Formula & Symmetry & Case & Theory & Remark & Result \\
\hline
Zr$_{5}$Ti$_{3}$N$_{4}$ & Pmm2 & neutral H$_{\mathrm{i}}$ defect, 36 atoms per supercell & r²SCAN & - & average DOS within approximately ±0.4 eV of the Fermi level 0.468 states/eV per atom \\
Ca$_{2}$Ir$_{4}$ZnGa$_{3}$ & P$\bar{4}$m2 & neutral Zn$_{\mathrm{Ca}}$ defect, 30 atoms per supercell, pure elements as reference & r²SCAN & doubtful: it includes the strain energy of another functional's geometry & E$_{f}$ 2.79 eV \\
InGaTe$_{2}$ & - & 2D sheet & HSE & - & electron affinity 3.71 eV \\
VTa$_{4}$NbC$_{6}$ & P3m1 & Mn$_{\mathrm{V}}$ defect, 1 of 4 replaced & r²SCAN+rVV10 & - & average DOS within approximately ±0.4 eV of the Fermi level 0.343 states/eV per atom; spin polarization near the Fermi level 7.24 %; total magnetic moment per cell 4.848 μ_B; highest spin moment of any atom 2.840 μ_B \\
Na$_{2}$Li$_{4}$W$_{3}$O$_{12}$ & P$\bar{1}$ & - & r²SCAN & - & atomic volume 15.0 Å³/atom \\
Mg$_{3}$PtPd$_{2}$ & P4/mmm & - & GGA-PBEsol & - & B$_{0}$ 116 GPa \\
MnIr$_{5}$ & - & (010) surface slab, approximately 11 Å thick, with Rh on the outermost Ir sites & r²SCAN & - & theoretical E$_{g}$ 0.00 eV \\
Nb2Ir2In & P4/mbm & - & PET-OMat-S (machine-learned potential) & - & formation energy -0.38 eV/atom \\
Nb3PS6 & P21/m & - & GGA-PBEsol & - & average DOS within approximately ±0.4 eV of the Fermi level 0.419 states/eV per atom \\
LaYNiCu & F-43m & - & HSE & - & average DOS within approximately ±0.2 eV of the Fermi level 0.594 states/eV per atom; mean magnitude of the group velocity on the Fermi surface 5.216 10⁵ m/s \\
LaIrAl & - & (010) surface slab, around 8 Å in thickness, indices relative to the ordered structure's axes, outermost Al exchanged for Sb & HSE & - & work function Φ 3.40 eV \\
WC-type RuB & - & Li$_{\mathrm{Ru}}$ defect, 1 of 18 replaced & r²SCAN+SOC & doubtful: it includes the strain energy of another functional's geometry & substitution energy 2.33 eV \\
Ge$_{2}$Si$_{10}$H$_{3}$ & - & 2D sheet, outermost H replaced by Br & DFT-LDA & - & ionization energy 5.39 eV \\
TiMo$_{3}$Se$_{8}$ & Pmm2 & As$_{\mathrm{Se}}$ defect (site 3 of 4), 1 of 16 replaced & SevenNet-l3i5 (machine-learned potential) & doubtful: it includes the strain energy of another functional's geometry & substitution energy 0.90 eV \\
RuPd$_{2}$NiGe$_{2}$ (100) & P4$_{2}$/nmc & 5.5 Å thin film & r²SCAN & - & work function Φ 4.64 eV \\
BaRh2In & - & (10-10) film, about 12 Å thick (on the ordered crystal's own axes), with Co for the outermost Rh & DFT-LDA & - & theoretical E$_{g}$ 0.00 eV \\